Relaxed structures from a DFT study of the reaction SiCl4* → SiCl3* + Cl* on Si-terminated tetragonal WSi2(112) precovered with 6.4 Br per nm²

They can include metastable forms and reference structures, such as a clean host or a free molecule. Learned potentials proposed many of the starting structures, and made any amorphous part.

A slab (Br8Si60W24), relaxed in rev-vdW-DF2 with the first 48 atoms held:
92
Lattice="12.8777 0 0 -3.2607 9.6582 0 0 0 27.5" pbc="T T F"
Si 3.079 3.092 6
Si 9.518 3.092 6
Si -0.154 6.311 6
Si 6.285 6.311 6
Si 3.051 9.531 6
Si 9.49 9.531 6
Si 5.51 2.3 6.67
Si 11.949 2.3 6.67
Si 2.276 5.519 6.67
Si 8.715 5.519 6.67
Si -0.957 8.739 6.67
Si 5.482 8.739 6.67
W 1.479 1.485 7.322
W 7.918 1.485 7.322
W 4.685 4.705 7.322
W 11.124 4.705 7.322
W 1.451 7.924 7.322
W 7.89 7.924 7.322
Si 3.887 0.671 7.973
Si 10.326 0.671 7.973
Si 0.654 3.89 7.973
Si 7.093 3.89 7.973
Si 3.86 7.109 7.973
Si 10.299 7.109 7.973
Si 3.085 3.098 8.643
Si 9.524 3.098 8.643
Si -0.148 6.317 8.643
Si 6.29 6.317 8.643
Si 3.057 9.537 8.643
Si 9.496 9.537 8.643
W 5.493 2.283 9.294
W 11.932 2.283 9.294
W 2.26 5.503 9.294
W 8.699 5.503 9.294
W -0.973 8.722 9.294
W 5.465 8.722 9.294
Si 1.462 1.468 9.946
Si 7.901 1.468 9.946
Si 4.668 4.688 9.946
Si 11.107 4.688 9.946
Si 1.435 7.907 9.946
Si 7.874 7.907 9.946
Si 3.893 0.676 10.616
Si 10.332 0.676 10.616
Si 0.66 3.896 10.616
Si 7.099 3.896 10.616
Si 3.866 7.115 10.616
Si 10.304 7.115 10.616
W 3.076 3.077 11.266
W 9.514 3.077 11.276
W -0.158 6.305 11.295
W 6.294 6.309 11.262
W 3.051 9.535 11.261
W 9.474 9.537 11.253
Si 5.516 2.285 11.873
Si 11.872 2.354 11.897
Si 2.27 5.508 11.874
Si 8.733 5.503 11.884
Si 5.479 8.738 11.872
Si -0.999 8.7 12.076
Si 1.624 1.404 12.59
Si 7.884 7.939 12.609
Si 7.911 1.44 12.734
Si 4.676 4.679 12.729
Si 1.462 7.949 12.711
Si 11.149 4.694 12.869
W 3.885 7.107 13.11
W 3.994 0.727 13.218
W 0.725 3.92 13.207
W 7.092 3.915 13.151
W 10.236 7.132 13.233
W 10.334 0.613 13.264
Si 3.128 3.066 13.836
Si 0.066 6.244 13.844
Si 6.266 6.271 13.841
Si 9.439 3.315 13.863
Si 3.119 9.448 13.855
Si -0.213 1.58 14.013
Si 5.735 2.244 14.357
Si 2.674 5.375 14.487
Si 5.559 8.556 14.497
Si 9.092 9.001 14.529
Si 8.618 5.651 14.554
Si -1.272 7.52 15.241
Br -0.142 9.583 15.643
Br 9.761 1.844 15.66
Br 0.17 3.136 15.794
Br 5.272 8.438 16.749
Br 8.346 5.282 16.778
Br 2.697 5.395 16.752
Br 8.926 9.019 16.815
Br -1.095 6.641 17.287
